Simulation summary

Crystal & Space group & System & Method & Remark & Result \\
\hline
rhombohedral Sn₂Cd₃Se₃Te₂ & R3m & - & r2SCAN & - & hole effective mass m_h* harmonically averaged over directions 0.504 m0 \\
C4H12Ag2N4O8Pt & P21/c & at 0.5 GPa & rVV10 & doubtful & hole effective mass m_h* harmonically averaged over directions 0.930 m0 \\
tetragonal Li₂BaNb₂O₇ & I4/mmm & - & PBEsol & - & hole effective mass m_h* harmonically averaged over directions 1.488 m0 \\
PF3 & Ama2 & +1.5% biaxial strain in the (100) plane, other dimensions held & PBEsol+D3 & doubtful & hole effective mass m_h* harmonically averaged over directions 6.323 m0 \\
triclinic C₆H₁₀INO₂ & P-1 & - & r²SCAN+rVV10 & - & hole effective mass m_h* harmonically averaged over directions 3.051 m0 \\
Hf3ZrO8 & P-4m2 & -3% biaxial strain in the (001) plane, other dimensions held & r2SCAN & - & hole effective mass m_h* harmonically averaged over directions 1.099 m0; mean in-plane stress σ_∥ (positive = tensile) -22.09 GPa \\
triclinic Zn₂Sn₂AsP₂Sb & P1 & - & r2SCAN & - & hole effective mass m_h* harmonically averaged over directions 0.107 m0 \\
BaSr2Bi2O6 & I4/mmm & - & WC & - & hole effective mass m_h* harmonically averaged over directions 0.247 m0 \\
tetragonal FrLiHgTe₂ & I-4m2 & - & PBEsol & - & hole effective mass m_h* harmonically averaged over directions 0.229 m0; G_VRH 12.32 GPa; VRH Young's modulus 30.92 GPa; elastic constant C11 45.25 GPa; elastic constant C12 8.47 GPa \\
GaSeS & Pmna & - & TASK & - & hole effective mass m_h* harmonically averaged over directions 0.657 m0 \\
cubic Y₄C₃ & I-43d & 3 GPa & r2SCAN & - & hole effective mass m_h* harmonically averaged over directions 0.191 m0 \\
monoclinic C₄Br₂F₆Te & C2/c & lattice fixed to that of C₄Cl₂F₆Te & rVV10 & doubtful & hole effective mass m_h* harmonically averaged over directions 2.027 m0 \\
monoclinic FeNbO4 & P2/c & +2% biaxial strain in the (001) plane, other dimensions held & r2SCAN & doubtful & hole effective mass m_h* harmonically averaged over directions 1.940 m0 \\
trigonal CdZn₅Se₄Te₂ & P31m & +1.6% (0001) biaxial strain & r2SCAN & - & hole effective mass m_h* harmonically averaged over directions 0.272 m0; E_strained − E_unstrained 4.344 meV per atom; mean in-plane stress σ_∥ (positive = tensile) 1.790 GPa \\
Ga4Te2SeS & R3m & - & TASK & - & hole effective mass m_h* harmonically averaged over directions 0.400 m0 \\
BaSrIn4O8 & P1 & - & LDA & doubtful & hole effective mass m_h* harmonically averaged over directions 2.366 m0 \\
triclinic C₁₆H₂₀Te₂ & P-1 & - & r²SCAN+D3(BJ) & - & hole effective mass m_h* harmonically averaged over directions 2.856 m0 \\
triclinic C₁₀H₇F₂N₃O & P-1 & 2 GPa & r²SCAN+rVV10 & doubtful & hole effective mass m_h* harmonically averaged over directions 1.842 m0 \\
rhombohedral silver bismuth sulfide & R-3m & - & PBEsol & - & hole effective mass m_h* harmonically averaged over directions 0.257 m0 \\
rhombohedral CH₆BF₄N₃ & R3m & - & r2SCAN & doubtful & hole effective mass m_h* harmonically averaged over directions 4.011 m0 \\
trigonal In₂ZrCl₆ & P-31m & - & r²SCAN+rVV10 & - & hole effective mass m_h* harmonically averaged over directions 0.614 m0 \\
tetragonal Hf₄N₂O₅ & I4cm & - & r2SCAN & - & hole effective mass m_h* harmonically averaged over directions 1.746 m0 \\
triclinic C₉H₁₁NS₃ & P1 & - & r²SCAN+D3(BJ) & - & hole effective mass m_h* harmonically averaged over directions 3.088 m0 \\
rhombohedral NaScBi₂O₆ & R3 & - & WC & - & hole effective mass m_h* harmonically averaged over directions 1.376 m0 \\
orthorhombic C₂Cl₄N₃P & Cmcm & 1 GPa & rVV10 & - & hole effective mass m_h* harmonically averaged over directions 1.555 m0 \\
cubic RbKZnTe & F-43m & lattice fixed to that of RbKHgTe & r2SCAN & - & hole effective mass m_h* harmonically averaged over directions 0.604 m0; G_VRH 8.38 GPa; VRH Young's modulus 20.99 GPa; elastic constant C11 22.11 GPa; elastic constant C12 10.14 GPa \\
MgHgZnTe3 & Imm2 & +1.8% shear strain between [010] and [001] & PBEsol & - & hole effective mass m_h* harmonically averaged over directions 0.179 m0; E_strained − E_unstrained 0.649 meV per atom; τ_shear 0.363 GPa \\
NaAlO2 & P63/mmc & on the lattice of AgAlO2 & PBEsol & doubtful & hole effective mass m_h* harmonically averaged over directions 1.027 m0 \\
KBa2O6Br & Fm-3m & - & LDA & doubtful & hole effective mass m_h* harmonically averaged over directions 2.055 m0 \\
trigonal Sn₂Pb₂SSe₃ & P3m1 & 1.5 GPa & LDA & - & hole effective mass m_h* harmonically averaged over directions 0.295 m0 \\
tetragonal Be₄MgTe₅ & I-4m2 & - & PBEsol & - & hole effective mass m_h* harmonically averaged over directions 0.360 m0; G_VRH 29.11 GPa; VRH Young's modulus 74.13 GPa; elastic constant C11 102.5 GPa; elastic constant C12 19.30 GPa \\
triclinic CdPb₅S₂Se₄ & P1 & - & mBJ & doubtful & hole effective mass m_h* harmonically averaged over directions 0.200 m0 \\